crystal, system, functional, remark, Si 2p binding energy shift relative to the average inside the Si layer [eV]
structural model 4 of SiO2 on (001)-oriented Si, mean line of the regular Si atoms inside the amorphous SiO2 in a stack, PBEsol ΔSCF on HSE06 geometries, one small model of the interface; the frozen core made Si's shifts 12% too large in test molecules; includes this model's interface dipole, 3.80